a supported Rh_4 cluster on bare TaC(100) (unreacted with the surface) was studied in r2SCAN+rVV10 (remark: this method missed its lab check), where its energy of the heaped or upright form less the flat-lying form equals 0.94 eV.
a supported Ti_6 cluster on bare MgO(100) (unreacted with the surface) was studied in PBEsol (remark: the same calculation in r2SCAN+rVV10 missed its lab check; the program warned about an electronic state), where its energy of the heaped or upright form less the flat-lying form equals -1.16 eV.
Within RPBE, Bi3 cluster adsorbed on the bare (100) surface of distorted cubic TaN (unreacted with the surface) (remark: the same calculation in r2SCAN+rVV10 missed its lab check; a soft, vacancy-free slab, unlike the real crystal) is found to have an energy of the heaped or upright form less the flat-lying form of 1.51 eV.
a cluster of 4 Ta atoms on Si(111) with each top Si atom bonded to one CH3 (unreacted with the surface) was studied in rev-vdW-DF2 (remark: the same calculation in r2SCAN+rVV10 missed its lab check; may include a change of the surface itself; rests on an intact structure that is metastable against reacting with the surface), where its energy of the heaped or upright form less the flat-lying form equals -1.29 eV.
Within RPBE, Cu_5 on clean W-terminated WC(0001) (unreacted with the surface) (remark: the same calculation in r2SCAN+rVV10 missed its lab check) is found to have an energy of the heaped or upright form less the flat-lying form of 0.75 eV.
Cu_3 cluster on low-cristobalite SiO2(101) with 4.9 single silanol groups per square nanometre (unreacted with the surface) was studied in PBEsol (remark: the same calculation in r2SCAN+rVV10 missed its lab check; may include a change of the surface itself), where its energy of the heaped or upright form less the flat-lying form equals 0.12 eV.
5-atom Ag nucleus on a Pt(111) substrate (unreacted with the surface) was studied in RPBE (remark: the same calculation in r2SCAN+rVV10 missed its lab check), where its energy of the heaped or upright form less the flat-lying form equals 0.43 eV.
Within HSE06+D3(BJ)//r2SCAN+rVV10, Cu_4/ML-MoS2 (ML = monolayer) (unreacted with the surface) (remark: the same calculation in r2SCAN+rVV10 missed its lab check) is found to have an energy of the heaped or upright form less the flat-lying form of 0.09 eV.
Within r2SCAN+rVV10, 5-atom Au nucleus on an Ir(111) substrate (unreacted with the surface) (remark: this method missed its lab check) is found to have an energy of the heaped or upright form less the flat-lying form of 0.33 eV.
an adsorbed ruthenium cluster of 3 atoms on clean monoclinic HfO2(-111) (unreacted with the surface) was studied in rev-vdW-DF2 (remark: the same calculation in r2SCAN+rVV10 missed its lab check; the flat form isn't level), where its energy of the heaped or upright form less the flat-lying form equals 0.34 eV.
Within PBEsol, a 4-atom Pt cluster on hydroxylated α-Al2O3(0001), with 15.3 bridging OH per nm² (unreacted with the surface) (remark: the same calculation in r2SCAN+rVV10 missed its lab check; the flat form isn't level) is found to have an energy of the heaped or upright form less the flat-lying form of -1.50 eV.
Within HSE06+D3(BJ)//r2SCAN+rVV10, Co_4/ML-WSe2 (ML = monolayer) (unreacted with the surface) (remark: the same calculation in r2SCAN+rVV10 missed its lab check; rests on an intact structure that is metastable against reacting with the surface; the program warned about an electronic state; the flat form isn't level) is found to have an energy of the heaped or upright form less the flat-lying form of -0.06 eV.
a 2-atom Ag cluster on bare TiN(100) (unreacted with the surface) was studied in r2SCAN+rVV10 (remark: this method missed its lab check), where its energy of the heaped or upright form less the flat-lying form equals 0.32 eV.
a 2-atom Ru cluster on monolayer h-BN (unreacted with the surface) was studied in PBEsol (remark: the same calculation in r2SCAN+rVV10 missed its lab check), where its energy of the heaped or upright form less the flat-lying form equals 0.42 eV.
5-atom Rh nucleus on a Cu(100) substrate (unreacted with the surface) was studied in RPBE (remark: the same calculation in r2SCAN+rVV10 missed its lab check), where its energy of the heaped or upright form less the flat-lying form equals 0.30 eV.
a 3-atom W cluster on monolayer 1T-HfS2 (unreacted with the surface) was studied in rev-vdW-DF2 (remark: the same calculation in r2SCAN+rVV10 missed its lab check; rests on an intact structure that is metastable against reacting with the surface), where its energy of the heaped or upright form less the flat-lying form equals -0.48 eV.
Within PBEsol, a 6-atom Rh cluster on bare β-Mo2N(001) (unreacted with the surface) (remark: the same calculation in r2SCAN+rVV10 missed its lab check; the flat form isn't level) is found to have an energy of the heaped or upright form less the flat-lying form of 0.38 eV.
Within r2SCAN+rVV10, a supported Ir_6 cluster on bare IrO2(110) (unreacted with the surface) (remark: this method missed its lab check; may include a change of the surface itself; the thin slab distorts) is found to have an energy of the heaped or upright form less the flat-lying form of -0.14 eV.
Within RPBE, 6-atom Cu nucleus on a Co(0001) substrate (unreacted with the surface) (remark: the same calculation in r2SCAN+rVV10 missed its lab check) is found to have an energy of the heaped or upright form less the flat-lying form of 0.46 eV.
5-atom Ag nucleus on a Ta(110) substrate (unreacted with the surface) was studied in r2SCAN+rVV10 (remark: this method missed its lab check), where its energy of the heaped or upright form less the flat-lying form equals 1.20 eV.
Within RPBE, a 6-atom Pd cluster on Ru(0001) (unreacted with the surface) (remark: the same calculation in r2SCAN+rVV10 missed its lab check; a larger cell may hold a lower, longer shape) is found to have an energy of the heaped or upright form less the flat-lying form of 1.28 eV.
Within r2SCAN+rVV10, Cu_4 on Mo(110)-(2×1)-O (0.5 ML, threefold hollow sites) (unreacted with the surface) (remark: this method missed its lab check; a larger cell may hold a lower, longer shape) is found to have an energy of the heaped or upright form less the flat-lying form of 0.62 eV.
3-atom Sb nucleus on a W(110) substrate (unreacted with the surface) was studied in PBEsol (remark: the same calculation in r2SCAN+rVV10 missed its lab check), where its energy of the heaped or upright form less the flat-lying form equals 3.04 eV.
Within PBEsol, Ta_5 cluster on graphene (unreacted with the surface) (remark: the same calculation in r2SCAN+rVV10 missed its lab check) is found to have an energy of the heaped or upright form less the flat-lying form of -2.21 eV.